F interstitial at the coincidence-site interface between θ-CuAl2(001) (Al-terminated) and WC-type TaN(0001) (Ta-terminated), preferred interstitial site, one solute in every 1.08 nm², 3:15 surface cells coincident, 15° twist, TaN lattice strained by 0.1% and -3.7% by DFT-r2SCAN (remark: not checked against measurements; an idealized interface, with no sites tried inside the TaN) → segregation energy referenced to an interstitial site in bulk CuAl2 (negative values favor segregation) -0.66 eV